First-principles data

PBEsol (partly with r²SCAN force constants) + T-matrix and Boltzmann transport predicts that an interstitial Zn atom (Zn_i) in aluminium arsenide (AlAs) (+2 charge state, excluding phonon scattering by free carriers) (remark: the same calculation in r2SCAN missed its lab check on dopants that give free carriers; the defect's scattering is probably a little low) has a lattice thermal conductivity κL (300 K, 1e17 defects/cm³) of 70.4 W/mK, a phonon thermal conductivity at 300 K and a defect density of 1 × 10¹⁸ cm⁻³ of 69.2 W/mK, a lattice thermal conductivity κl (300 K, 1e19 defects/cm³) of 59.9 W/mK, a phonon thermal conductivity at 300 K and a defect density of 1 × 10²⁰ cm⁻³ of 32.7 W/mK and a lattice part of the thermal conductivity at 300 K with 1 × 10²¹ defects per cm³ of 12.8 W/mK.